crystal  system  theory  remark  relaxation energy (charge 0, from the geometry of charge -1) [eV]  Huang Rhys factor (charge 0, from the geometry of charge -1)
monoclinic hafnium dioxide  nitrogen incorporated on the oxygen sublattice, 4-coordinate O site, mean O–Hf bond length 2.20 Å, spin-only moments 1 μB (charge 0) and 0 μB (charge -1), charge 0 in a higher-lying local minimum  DFT-r2SCAN  one charge is never the lowest (negative U); from an extrapolated curve; such values missed their lab check  0.93  28